HSE run on Rb2AuCuS2 in C2/m finished: mean distance between the sulfur site and the 2 closest atoms = 2.249 angstrom
GGA-PBEsol run on AlZn₂Mn₃ in Cmmm finished: magnetization M = 1.31 μ_B/atom